## Zr₃GeO₈ (space group I4̄2m)
r2SCAN results
crystallographic density Dx: 5.97 g/cm³
E_coh: 6.91 eV per atom